ordered Hf0.5Zr0.5O2 in P-1, tungsten on the zirconium site, an ordered alloy
functional: HSE06
shortest W–O bond length, q = +2: 1.86 Å
off-center displacement of W (charge state +2): 0.03 Å
shortest W–O bond length, q = +1: 1.92 Å
off-center displacement of W (charge state +1): 0.04 Å
shortest W–O bond length, q = 0: 2.02 Å
off-center displacement of W (charge state 0): 0.05 Å

Dy2O3 in Ia-3, W on Dy's site, on the 8a site with 6 O neighbours at a mean 2.28 Å
functional: DD-RSH-CAM
shortest W–O bond length, q = 0: 2.17 Å
off-center displacement of W (charge state 0): 0.00 Å
shortest W–O bond length, q = -1: 2.16 Å
off-center displacement of W (charge state -1): 0.11 Å

YAG (Y3Al5O12), tungsten on the aluminum site, on the 16a site with 6 O neighbours at a mean 1.92 Å
functional: r2SCAN
shortest W–O bond length, q = +1: 2.01 Å
off-center displacement of W (charge state +1): 0.00 Å
shortest W–O bond length, q = 0: 2.11 Å
off-center displacement of W (charge state 0): 0.00 Å
shortest W–O bond length, q = -1: 2.08 Å
off-center displacement of W (charge state -1): 0.23 Å

ZrO2 in P42/nmc, W on Zr's site
functional: HSE06
shortest W–O bond length, q = -4: 1.92 Å
off-center displacement of W (charge state -4): 0.71 Å

alpha-Al2O3, tungsten in an interstitial position
functional: HSE06
remark: the guest may have taken a host atom's site
shortest W–O bond length, q = +5: 1.84 Å
shortest W–O bond length, q = +4: 1.90 Å
shortest W–O bond length, q = +3: 2.01 Å

ZnInGaO4 in R3m, W on In's site
functional: HSE06
shortest W–O bond length, q = +3: 1.88 Å
off-center displacement of W (charge state +3): 0.11 Å
shortest W–O bond length, q = +2: 1.94 Å
off-center displacement of W (charge state +2): 0.05 Å
shortest W–O bond length, q = +1: 2.03 Å
off-center displacement of W (charge state +1): 0.02 Å

C-type Sc2O3, tungsten on the scandium site, on the 8a site with 6 O neighbours at a mean 2.12 Å
functional: HSE06
shortest W–O bond length, q = +3: 1.92 Å
off-center displacement of W (charge state +3): 0.00 Å
shortest W–O bond length, q = +2: 1.98 Å
off-center displacement of W (charge state +2): 0.00 Å
shortest W–O bond length, q = +1: 2.03 Å
off-center displacement of W (charge state +1): 0.00 Å

tetragonal perovskite BaTiO3, tungsten on the titanium site
functional: DD-RSH-CAM
remark: the perfect host is probably unstable at 0 K
shortest W–O bond length, q = +2: 1.81 Å
off-center displacement of W (charge state +2): 0.08 Å
shortest W–O bond length, q = +1: 1.87 Å
off-center displacement of W (charge state +1): 0.15 Å
shortest W–O bond length, q = 0: 1.86 Å
off-center displacement of W (charge state 0): 0.16 Å

rutile TiO2 in P42/mnm, tungsten in an interstitial position
functional: HSE06
remark: this charge state isn't settled
shortest W–O bond length, q = +1: 2.02 Å
shortest W–O bond length, q = 0: 2.01 Å

ferroelectric LiNbO3, tungsten on the lithium site
functional: DD-RSH-CAM
shortest W–O bond length, q = +2: 2.09 Å
off-center displacement of W (charge state +2): 0.18 Å
shortest W–O bond length, q = +1: 2.05 Å
off-center displacement of W (charge state +1): 0.33 Å
shortest W–O bond length, q = 0: 2.06 Å
off-center displacement of W (charge state 0): 0.38 Å

α-Ga2O3, tungsten in an interstitial position
functional: HSE06
remark: this charge state isn't settled
shortest W–O bond length, q = +6: 1.79 Å
shortest W–O bond length, q = +5: 1.82 Å
shortest W–O bond length, q = +4: 1.85 Å
shortest W–O bond length, q = +3: 2.00 Å
shortest W–O bond length, q = +2: 2.08 Å

Cu2O in Pn-3m, W on Cu's site
functional: DD-RSH-CAM
remark: this charge state isn't settled
shortest W–O bond length, q = +3: 1.89 Å
off-center displacement of W (charge state +3): 0.11 Å
shortest W–O bond length, q = +1: 1.72 Å
off-center displacement of W (charge state +1): 0.21 Å
shortest W–O bond length, q = -1: 1.72 Å
off-center displacement of W (charge state -1): 0.45 Å

ferroelectric orthorhombic HfO2, tungsten in an interstitial position
functional: r2SCAN
shortest W–O bond length, q = 0: 2.10 Å

sinoite (Si2ON2), tungsten on the silicon site
functional: r2SCAN
shortest W–O bond length, q = 0: 1.88 Å
off-center displacement of W (charge state 0): 0.24 Å
shortest W–O bond length, q = -1: 1.76 Å
off-center displacement of W (charge state -1): 0.72 Å